1. CN adlayer on the Al-terminated γ-TiAl(110) surface, slab cell with a surface area of 1.37 nm²: RPBE//rev-vdW-DF2 (remark: not checked against measurements; the surface itself rearranges; at best metastable in rev-vdW-DF2; lies above a mixture of thinner and denser layers in rev-vdW-DF2; may be far too high, as forms that rebuild the surface were set aside) integral formation energy per adsorbate at 10.2 nm⁻² coverage, vs. CH<sub>4</sub>(g), NH<sub>3</sub>(g) and H<sub>2</sub>(g) 2.27 eV, integral formation energy per adsorbate at 13.9 nm⁻² coverage, vs. CH<sub>4</sub>(g), NH<sub>3</sub>(g) and H<sub>2</sub>(g) 2.36 eV
2. gaseous GeH2Br, name: bromogermyl radical: ωB97M-V without VV10//ωB97X-D3(BJ) (remark: not checked against measurements) static electronic polarizability (α<sub>xx</sub> + α<sub>yy</sub> + α<sub>zz</sub>)/3 8.50 Å³
3. anatase-phase TiO<sub>2</sub> with 1 Sr substituted for Ti and 1 O atom removed in a cell of 12 formula units, minimum-energy configuration among those examined, symmetry P1, at zero applied stress, ideal anatase axes ordered a ≤ b: DFT (LDA) (remark: the same calculation in r2SCAN+rVV10 missed its lab check; the anatase cell is partly reconstructed) frequency of the soft mode polarized along a 259 cm-1, polar soft-mode frequency ω<sub>SM</sub> along b 62 cm-1, soft-mode frequency along the c axis 337 cm-1, soft-mode share of the a-axis lattice permittivity 0.09, fraction of the b-axis ionic permittivity due to the soft mode 0.11, soft-mode fraction of the ionic dielectric tensor component ε<sub>ion</sub>,cc 0.09
4. C vacancy near the SiO<sub>2</sub>-covered polar faces of 4H-SiC, in 4H-SiC, 6.4 Å from Si-face SiO<sub>2</sub>/4H-SiC(0001) interface 1, site coordinated by 4 Si: TASK (remark: one site in one model; shallow levels aren't counted) equilibrium charge state for E<sub>F</sub> = E<sub>VBM</sub> of 4H-SiC 2 e, equilibrium defect charge with E<sub>F</sub> aligned to the bottom of the conduction band of 4H-SiC -2 e
5. 3-atom Pd cluster on bare β-Mo<sub>2</sub>N(001), lowest-energy structure found, unreacted with the surface: r2SCAN+rVV10 (remark: this method missed its lab check; the slab's magnetism may be an artefact; this method wrongly makes the bulk metal magnetic) E<sub>form</sub> per atom (vs. bulk metal) 0.22 eV
6. Ru_n (n = 2) on an α-cristobalite SiO<sub>2</sub>(101) slab carrying 4.9 surface Si-CH<sub>3</sub> units per nm², unreacted adsorbed state: r2SCAN+rVV10 (remark: this method missed its lab check; may include a change of the surface itself; rests on an intact structure that is metastable against reacting with the surface; its magnetic state differs between methods; the flat form isn't level) energy of the heaped or upright form less the flat-lying form -0.30 eV
7. gas-phase reaction Ge(NEt2)4 + HF → GeF(NEt2)3 + HNEt2: PBE0-D3(BJ) (remark: not checked against measurements) ΔH_298K for the reaction -70.2 kJ mol⁻¹, entropy of reaction at 298 K and 1 bar 64 J/(mol K)
8. oxygen vacancy (V_O) in a-Ga<sub>2</sub>O<sub>3</sub>: HSE06 + transition-state theory with r2SCAN prefactors (remark: a learned potential made the glass; not checked against measurements) σ(E<sub>a</sub>) of the defect diffusivity across samples, q = +2, T = 100–400 °C 0.26 eV